formula, symmetry, system, theory, E_f [eV/atom]
orthorhombic CsTh2Se6, Immm, -, r²SCAN+rVV10, -1.70
BaAu2SnSe4, I222, -, r²SCAN+rVV10, -0.80
KMg(CO3)F, P-6c2, -, HSE, -2.35
NiBe2B, Pnma, -, GGA-PBE, -0.24
RbBiCu2F8, I422, -, r²SCAN, -2.29
Cs8Tl3In3, R3, -, GGA-PBE, -0.07
rhombohedral Al2SiO2N2, R3m, -, r²SCAN, -2.18
BaCdSb2, I4/mmm, -, HSEsol, -0.73
rhombohedral K2LaBiTe4, R-3m, -, HSE06+D3, -1.19
tetragonal CsTcP, P4/nmm, -, r²SCAN, -0.46
cubic W3Re, Pm-3n, -, r²SCAN, 0.03
orthorhombic Te4O11F2, C2221, -, r²SCAN, -1.04
KGdAg4, F-43m, -, r²SCAN, 0.04
cubic Ti3Ni, Pm-3n, treated as non-magnetic, r²SCAN, -0.17
orthorhombic Tl2AuNbO4, Amm2, -, r²SCAN+rVV10, -1.62
monoclinic Ba(OH)Cl·H2O, P21/m, -, r²SCAN, -1.74